CaCu2O3 (Pmmn), Nb substituting for Ca, 1 in 8 by HSE06 -> substitutional energy -1.88 eV
β-NbPt₃, Ag-for-Nb substitution (AgNb) (site 2 of 2), sublattice concentration 1/8 by HSE06 -> substitutional energy 3.28 eV
Mo₂GaC MAX phase, Pt-for-Mo substitution (PtMo), sublattice concentration 1/16 by GGA-PBEsol -> substitutional energy 1.05 eV
germanium difluoride (GeF₂) (P2₁2₁2₁), Cu-for-Ge substitution (CuGe), sublattice concentration 1/8 by r²SCAN+rVV10 -> substitutional energy 1.87 eV
tetragonal scheelite bismuth vanadate, Ag-for-Bi substitution (Ag(Bi)), sublattice concentration 1/4 by r²SCAN+D3(BJ) -> substitutional energy 5.24 eV
Cd1 Hg5 S2 Te4 (P3m1), Sb-for-Te substitution (SbTe) (site 3 of 4), sublattice concentration 1/12 by LDA (remark: doubtful: it includes the strain energy of another functional's geometry) -> substitutional energy 0.96 eV
titanium vanadium oxide (Ti₃VO₈) (P2/m), Cl-for-O substitution (Cl(O)) (site 4 of 4), sublattice concentration 1/32 by r²SCAN -> substitutional energy 2.53 eV
A-site-ordered perovskite EuCu₃Mn₄O₁₂, vanadium-for-Mn substitution, sublattice concentration 1/8 by r²SCAN (remark: not the ground state; doubtful) -> substitutional energy -2.08 eV
tin germanide (SnGe₅) (P1), Sb-for-Sn substitution (SbSn) (site 2 of 2), sublattice concentration 1/6 by GGA-PBEsol -> substitutional energy 0.52 eV
1T-platinum diselenide, Y-for-Pt substitution (YPt), sublattice concentration 1/9 by rVV10 (remark: doubtful) -> substitutional energy -2.11 eV
Sc3NiAu2 (P4/mmm), Cd substituting for Au, 1 in 8 by r²SCAN+SOC (remark: doubtful) -> substitutional energy 1.20 eV
δ-strontium metasilicate, Lu-for-Sr substitution (LuSr) (site 3 of 3), sublattice concentration 1/6 by r²SCAN -> substitutional energy 1.73 eV